{"compound": "H-doped MgZnO2 (Pmc2₁) with 1.56% of the O sites replaced by H (6.6×10²⁰ cm⁻³)", "system": "ordered alloy, periodic array of neutral dopants, site beside 2 Mg and 2 Zn, at the undoped r2SCAN lattice, site symmetry m", "method": "r2SCAN", "remark": "not checked against measurements; another form is close in energy, and other methods may prefer it", "average H nearest-neighbor distance [Å]": 2.106, "minimum nearest-neighbor bond length d_min of H [Å]": 1.948, "longest bond length around H [Å]": 2.299, "H offset from the regular lattice position [Å]": 0.15, "mean nearest-neighbour distance at the substitution site in the pristine host [Å]": 1.977, "mean linear strain ε_lin if the fixed-cell constraint were released [%]": 0.131}